| Formula | Space group | System | Method | Remark | Result |
|---|---|---|---|---|---|
| F-43m InAs containing 6.6×10²⁰ cm⁻³ of C_As defects (3.7% of As sites) | - | ordered doping with neutral centers, lattice parameters constrained to undoped r2SCAN+rVV10 values, excluding spin-orbit coupling | TASK on r2SCAN geometries | not checked against measurements | Fermi energy below the valence band edge for jellium doping of the pure host to the same hole density 0.209 eV |
| Al₉Ni₂Ba | P6/mmm | at the r2SCAN equilibrium geometry | LAK + Boltzmann transport with a constant mean free path | not checked against measurements | transverse Lorentz-force magnetoresistance Δρ/ρ (mean over three axes, B × MFP = 100 T nm) 2.5 %; transverse Lorentz-force magnetoresistance Δρ/ρ (mean over three axes, B × MFP = 1000 T nm) 55 %; relative resistivity change from orbital motion in a longitudinal magnetic field, averaged over three axes at Bℓ = 100 T nm 1.3 %; relative resistivity change from orbital motion in a longitudinal magnetic field, averaged over three axes at Bℓ = 1000 T nm 21 % |